Within r2SCAN+rVV10, monoclinic Hg17Te2 [Pm] (remark: with most of the surface rearranged) is found to have a weighted surface energy of the Wulff shape of 0.42 J/m2, a Wulff shape flatness of 1.03, an elongation of the equilibrium morphology of 1.13 and a formation energy of a 5-nanometer particle of 0.093 eV atom⁻¹. tetragonal RbGe4Nb16Te16 [P4/m] was studied in r2SCAN+rVV10, where its weighted surface energy of the Wulff shape equals 0.18 J/m2, its percentage of total facet area from the dominant form in the equilibrium morphology equals 68 %, its Wulff shape flatness equals 1, its elongation of the equilibrium morphology equals 7.94, its sphericity (Wulff construction) equals 0.62 and its formation energy of a 5-nanometer particle equals -0.558 eV atom⁻¹. trigonal Zr27O11 [P321] was studied in r²SCAN, where its weighted surface energy of the Wulff shape equals 1.41 J/m2, its percentage of total facet area from the dominant form in the equilibrium morphology equals 42 %, its Wulff shape flatness equals 1.87, its elongation of the equilibrium morphology equals 1, its sphericity (Wulff construction) equals 0.87 and its formation energy of a 5-nanometer particle equals -1.465 eV atom⁻¹. hexagonal Gd2TaSnC2 [P6_3/mmc] was studied in r²SCAN, where its weighted surface energy of the Wulff shape equals 1.31 J/m2, its percentage of total facet area from the dominant form in the equilibrium morphology equals 41 %, its Wulff shape flatness equals 1, its elongation of the equilibrium morphology equals 1.25, its sphericity (Wulff construction) equals 0.92 and its formation energy of a 5-nanometer particle equals -0.420 eV atom⁻¹. Within r²SCAN, hexagonal Ti4Nb2InB10S2 [P-6m2] is found to have a weighted surface energy of the Wulff shape of 0.80 J/m2, a percentage of total facet area from the dominant form in the equilibrium morphology of 78 %, a Wulff shape flatness of 7.46, an elongation of the equilibrium morphology of 1 and a formation energy of a 5-nanometer particle of -0.894 eV atom⁻¹. Within r²SCAN, monoclinic RbMo2O4 [C2/c] is found to have a weighted surface energy of the Wulff shape of 0.57 J/m2, a percentage of total facet area from the dominant form in the equilibrium morphology of 53 % and a Wulff shape flatness of 2.68. Within r2SCAN+rVV10, monoclinic La9C56 [C2/m] is found to have a weighted surface energy of the Wulff shape of 0.92 J/m2, a percentage of total facet area from the dominant form in the equilibrium morphology of 65 %, a Wulff shape flatness of 5.38, an elongation of the equilibrium morphology of 1.03, a sphericity (Wulff construction) of 0.60 and a formation energy of a 5-nanometer particle of 0.004 eV atom⁻¹. Within r2SCAN+rVV10, orthorhombic Ga2SiSe4 [I222] is found to have a weighted surface energy of the Wulff shape of 0.28 J/m2, a percentage of total facet area from the dominant form in the equilibrium morphology of 40 %, a Wulff shape flatness of 1.04, an elongation of the equilibrium morphology of 3.26, a sphericity (Wulff construction) of 0.81 and a formation energy of a 5-nanometer particle of -0.418 eV atom⁻¹.